DFT results

a-In-Zn-O (In:Zn = 5:1) containing an O_i defect, at a site where it rests at charge 0 as a peroxide ion, with O bonded to In at 2.26 Å, In at 2.33 Å, and O bonded to Zn at 2.06 Å, In at 2.29 Å, In at 2.36 Å, Fermi level at the conduction band minimum, against ½O2
functional: DD-PBE0
remark: a learned potential made the glass; not checked against measurements, and a related check on crystals missed; a single hole may be bound too weakly; one site in one model
formation energy (charge -1): 0.03 eV

aqueous-phase Si–Br bond breaking by F⁻ attack on a SiH2(SiH3)–Br cluster representing silicon after halogen etching, explicit solvation by 3 further H2O, 1 mol dm⁻³ etchant, by an associative mechanism
functional: LC-ωPBE-D3(BJ)/SMD//B3LYP-D4
remark: this method missed its lab check
Gibbs energy of the reactant complex relative to the separated reactants (25 °C): 34.0 kJ/mol
Gibbs energy of the intermediate relative to the separated reactants (adduct, 25 °C): -22.3 kJ/mol
Gibbs energy of the product complex relative to the separated reactants (25 °C): -41.0 kJ/mol

OH-terminated α-cristobalite SiO2(101) with 4.9 single Si-OH groups per nm², band of the bend of OH bonded to Si (mixed with the motion of the slab's own bonds; Si-O stretch of OH bonded to Si; the higher in wavenumber of 2 such; 5 modes per cell) at the reacting site before the step O-H* + MoOCl4 → O-MoOCl3* + HCl, 1.6 nm² surface cell
functional: DFT-PBEsol
remark: such values missed their lab check in r2SCAN+rVV10
harmonic wavenumber (intensity-weighted mean): 977 cm-1

second transition state in the aqueous cleavage of the Si-N bond of Si(OSiH3)2(NH2)-NHSiH3 (a cluster model of silicon oxynitride) by F⁻, 3 further explicit waters, etchant at 1 mol/L, associative path; at this point: H transfer
functional: B3LYP-D4/C-PCM
Si-N distance (bond to the leaving group): 1.725 Å
magnitude of the imaginary frequency: 444 cm-1

Pca2₁ ZrO2 with 6.25% Ce on the cation sites, epitaxially strained to the (111) plane of the polar phase at -3% biaxial strain, in its own lowest-energy orientation, single Zr30Ce2O64 SQS
functional: r²SCAN+rVV10
mean Bader charge of Ce: 2.41 e
mean Bader charge of Zr: 2.68 e
mean Bader charge of O: -1.33 e

4H-SiC, Sb-on-Si substitution (Sb_Si), polytype 4H, site Si_h, q = +1, N_def = 1E20 cm^-3, carrier scattering excluded, direction-averaged
functional: PBEsol (partly with r²SCAN force constants) + T-matrix and Boltzmann transport
remark: the same calculation in r2SCAN missed its lab check on dopants that give free carriers; from a small supercell, whose images affect the defect strongly
lattice thermal conductivity at 300 K (with only the defect's mass change): 159 W/(m K)

Ir in Fm-3m, no. 225, Cl on an interstitial site at the 90° (edge) 1/2⟨110⟩ dislocation, b = 1/2⟨110⟩, ξ ∥ ⟨112⟩, (111) glide plane, defect repeated periodically every 9.4 Å along the line
functional: RPBE on PBEsol geometries
remark: the same calculation in r2SCAN missed its lab check in other metals
binding energy to the dislocation (positive if they attract): 6.09 eV

substrate-free Hf0.5Zr0.5O2 film 6 cation layers thick, cut parallel to the (010) plane of the monoclinic P21/c crystal, alternating Hf and Zr planes, 2 O per surface per 27 Å² cell replaced by 2 F each
functional: HSE06 on r²SCAN+rVV10 geometries
remark: not checked against measurements; the k-mesh can miss a band edge
ionisation energy (mean of both faces): 9.98 eV
electron affinity (mean of both faces): 4.44 eV
calculated band gap (counting any surface states): 5.5 eV

Ir_Mo in free-standing monolayer 2H-MoS2
functional: hybrid DFT (HSE06)
remark: such sites, shapes and spins missed their lab check
net spin moment (charge 0): 1 μB
distance from the Ir atom to its nearest neighbour, S (charge 0): 2.33 Å
Bader charge of the Ir atom (charge 0): 0.39 e
net spin moment (charge -1): 0.0 μB
distance from the Ir atom to its nearest neighbour, S (charge -1): 2.29 Å
Bader charge of the Ir atom (charge -1): 0.31 e

ZrO2/SiO2 on Si(001), mean line of the regular Si atoms inside the amorphous SiO2 on the channel's lower face in a stack
functional: PBEsol ΔSCF on HSE06 geometries
remark: one small model of the interface; includes this model's interface dipole
core-level Si 2p binding energy (from the valence band maximum of Si, calibrated to one measured line): 103.17 eV

the reaction Mo((CH3)3CN)2(N(CH3)2)2* → Mo((CH3)3CN)2(CH3NCH2)(N(CH3)2)* + H* on Mo(110) precovered with 11.4 Si per nm², 1.75 nm² cell
functional: optB88-vdW//rev-vdW-DF2
remark: the same calculation in rev-vdW-DF2 missed its lab check on clean surfaces' barriers; the barrier may be too high, as the path starts above the reactants' lowest state
energy of the transition state relative to the gas-phase reactant: -1.52 eV
energy of the transition state less that on the clean surface, both relative to the gas: 2.67 eV

the aqueous cleavage of the Si-O bond of Si(CH3)2(OH)-OSi(OH)3 (a cluster model of a low-k organosilicate) by F⁻, 3 further explicit waters, etchant at 1 mol/L, direct path with no adduct
functional: ωB97M-V/C-PCM//B3LYP-D4
remark: this method missed its lab check
Gibbs energy of the reactant complex relative to the separated reactants (25 °C): -4.5 kJ/mol
Gibbs energy of the transition state relative to the separated reactants (Si-F forms and Si-O breaks, 25 °C): 100.7 kJ/mol
Gibbs energy of the product complex relative to the separated reactants (25 °C): 24.9 kJ/mol